{"compound": "Ni1 Si1", "space_group": "Pnma, orthorhombic", "system": "MnP-type structure, axes b < a < c, in shear on (010) along [001], other stresses relaxed", "method": "DFT (r2SCAN)", "smallest nickel–nickel separation at maximum stress between atoms that were neighbours at zero strain [angstrom]": 2.59, "d_max(Ni–Ni) at peak stress over the neighbour pairs of the undeformed lattice [angstrom]": 2.99, "smallest silicon–silicon separation at maximum stress between atoms that were neighbours at zero strain [angstrom]": 2.57, "d_max(Si–Si) at peak stress over the neighbour pairs of the undeformed lattice [angstrom]": 2.83, "smallest nickel–silicon separation at maximum stress between atoms that were neighbours at zero strain [angstrom]": 2.27, "d_max(Ni–Si) at peak stress over pairs that are neighbors at zero strain [angstrom]": 2.43}
{"compound": "Σ3 (110) twist grain boundary in fluorite NiSi2", "method": "DFT (r2SCAN)", "minimum Ni-Ni internuclear distance [angstrom]": 2.56, "minimum Ni–Si separation [angstrom]": 2.25, "minimum Si-Si internuclear distance [angstrom]": 2.35}
{"compound": "NiAl", "space_group": "Pm-3m", "system": "in compression along [110], other stresses relaxed", "method": "DFT (r2SCAN)", "smallest nickel–nickel separation at maximum stress between atoms that were neighbours at zero strain [angstrom]": 2.65, "d_max(Ni–Ni) at peak stress over the neighbour pairs of the undeformed lattice [angstrom]": 3.28, "smallest aluminum–aluminum separation at maximum stress between atoms that were neighbours at zero strain [angstrom]": 2.65, "d_max(Al–Al) at peak stress over the neighbour pairs of the undeformed lattice [angstrom]": 3.28, "smallest nickel–aluminum separation at maximum stress between atoms that were neighbours at zero strain [angstrom]": 2.42, "d_max(Ni–Al) at peak stress over pairs that are neighbors at zero strain [angstrom]": 2.56}
{"compound": "beta1-NiZn", "space_group": "P4/mmm", "method": "rev-vdW-DF2", "closest Ni–Ni separation [angstrom]": 2.693, "d_min(Ni-Zn) [angstrom]": 2.510, "closest Zn–Zn separation [angstrom]": 2.693}